DFT results

Within r2SCAN+rVV10, polar orthorhombic ZrO₂ (space group Pca2_1) with 6.25% of the cations replaced by Sr and 6.25% by W (zero stress, single Zr₂₈Sr₂W₂O₆₄ SQS cell, homogeneous polarization switching with polar and spacer layers interchanged) is found to have a mean travel of the anions relative to the cations of 0.563 Å and an effective charge of an anion over its travel of -1.98 e. Within r2SCAN+rVV10, polar Pca2₁ HfO₂ containing Tb on 12.5% of cation sites together with compensating O-site vacancies on 3.12% of O sites (unstressed, one Hf₂₈Tb₄O₆₂ SQS, uniform polarization inversion, SA-type oxygen displacement across the cation planes, Pbcm structure on the path) is found to have a mean travel of the anions relative to the cations of 0.755 Å and an effective charge of an anion over its travel of -2.02 e. Within r2SCAN+rVV10, polar orthorhombic (Pca21) ZrO2 with Al on 6.25% of the cation sites and H on 3.12% of the anion sites (stress-free, one quasi-random Zr30Al2O62H2 cell, uniform polarization reversal through the tetragonal structure) is found to have a mean travel of the anions relative to the cations of 0.511 Å and an effective charge of an anion over its travel of -1.96 e. Within r2SCAN+rVV10, wurtzite ZnO with 8.33% Ca on the cation sublattice ((0001) film, +2% biaxial strain, Zn₄₄Ca₄O₄₈ SQS cell, homogeneous polarization switching via the h-BN-like structure) is found to have a mean travel of the anions relative to the cations of 1.051 Å and an effective charge of an anion over its travel of -2.07 e.